[PBEsol] NbRu5Si4 (No. 123): minimum optical phonon frequency ω_min at the Γ point (imaginary modes negative) = 41.85 cm⁻¹
[MACE-MPA-0 (machine-learned potential)] La3HgO (No. 221): cell volume per atom = 25 A^3/atom
[PBEsol] NiMoF6 (No. 148), uniaxially strained by +2.4% along [0001]: magnetization M = 0.0 μB per atom
[r2SCAN+rVV10] PbC2O4 (C2/c), +1.6% biaxial strain in the (010) plane: strain energy = 1.054 meV/atom, average in-plane stress (tensile positive) = 1.016 GPa
[rMS-RPBEl] AgCu2GaTe4 (I-42m): near-Fermi-level density of states (DOS, window half-width ≈ 0.2 eV) = 0.600 states/eV per atom
[r²SCAN] ordered In0.5Al2.5PBi2 (No. 8): E_f = -0.1 eV/atom
[SevenNet-0 (machine-learned potential)] YAg5 (No. 12), lattice parameters set to ScAg5 values: Hill-averaged shear modulus GH = 24.84 GPa, Young's modulus E in the Hill approximation = 69.38 GPa, Poisson's ratio (Hill) = 0.396, speed of sound (longitudinal, polycrystalline) = 3.921 km s⁻¹, aggregate shear-wave velocity VS = 1.624 km s⁻¹, Debye temperature from elastic constants = 207.0 K
[LDA] KCuF6 (No. 148): cell volume per atom = 11 A^3/atom
[HISS] W2Mo5Co (Pmmm): computed energy gap = 0.0 eV
[GW (G0W0@HSE06)] AgGaS2 (silver gallium sulfide) (No. 156), uniaxially strained by -3% along [11-20]: computed energy gap = 1.9 eV; vs measured: unstrained AgGaS2 (chalcopyrite, I-42d): band gap 2.73 eV (300 K)
[r²SCAN] TiVGe (No. 139), [100], [001] shear strain component = +4.5%: average nearest-neighbor distance = 2.568 Å, minimum distance from Ge to its nearest neighbors = 2.570 Å, distance from Ge to its farthest first-shell neighbor = 2.640 Å
[SevenNet-0 (machine-learned potential)] ordered K0.5Na0.5CuC2 (No. 123): B0 = 39 GPa
[PBEsol] Cu4Al2InBS8 (C2), +0.5% biaxial strain in the (001) plane: average electron effective mass = 0.20 mₑ
[HISS] YIn3C3 (No. 194): computed energy gap = 1.6 eV
[MACE-MPA-0 (machine-learned potential)] ordered MgAuAs0.5Sb0.5 (No. 156): E_f = -0.3 eV/atom
[HLE17] ordered Al0.625Ga0.375P0.75Sb0.25 (No. 8): average electron effective mass = 0.19 mₑ